First-principles data

At the r2SCAN+rVV10 on r2SCAN geometries level, decohesion between adjacent (100) planes in tetragonal O₂Zr (P4₂/nmc) (tetragonal structure, cut between atomic planes 1.80 Å apart, with Zr and O outermost on both sides) (remark: not checked against measurements) shows a rigid decohesion energy (sum over both surfaces, no relaxation) of 5.08 J m⁻² and a rigid-block cohesive strength estimated at the separation of maximum traction in r2SCAN of 34.7 GPa.
At the r2SCAN level, cleavage on the (01-11) plane of SiO2 (P3121) (α-quartz structure, cut between atomic planes 0.94 Å apart, with O outermost on both sides) (remark: not checked against measurements; the indices depend on the axes' setting, which may be turned 180° about c from the usual one) shows a rigid decohesion energy (sum over both surfaces, no relaxation) of 5.83 J m⁻², a maximum traction under rigid separation of 45.4 GPa, an opening displacement at peak traction of 0.45 Å and an ideal work of separation per severed bond (no relaxation) of 6.15 eV.
According to r2SCAN, decohesion between adjacent (110) planes in cubic O₃SrTi (Pm-3m) (cubic perovskite structure, a cut that shares one atomic plane's atoms between the two sides, with O outermost on both sides) (remark: not checked against measurements; in r2SCAN the structure is unstable, or nearly so, even before it's strained; this cut was chosen for its relaxed work, and a flat one may break fewer bonds) has a rigid decohesion energy (sum over both surfaces, no relaxation) of 4.77 J m⁻², a maximum traction under rigid separation of 31.9 GPa, an opening displacement at peak traction of 0.55 Å and an ideal work of separation per severed bond (no relaxation) of 0.80 eV.